{"formula": "cobalt", "sg": "Fm-3m", "case": "Cᵢ diffusion, ferromagnetic", "xc": "r2SCAN on rescaled RPBE geometries", "remark": "the same calculation in RPBE missed its lab check on diffusivities; this functional tends to overestimate metals' moments", "migration barrier for diffusion in three dimensions (without zero-point energy) [eV]": 1.65, "migration barrier for diffusion in three dimensions (with zero-point energy from RPBE) [eV]": 1.61}
{"formula": "aluminum", "sg": "Fm-3m", "case": "Fᵢ diffusion", "xc": "r2SCAN+rVV10 on rescaled r2SCAN geometries", "remark": "not checked against measurements", "migration barrier for diffusion in three dimensions (without zero-point energy) [eV]": 0.59, "migration barrier for diffusion in three dimensions (with zero-point energy from r2SCAN) [eV]": 0.59}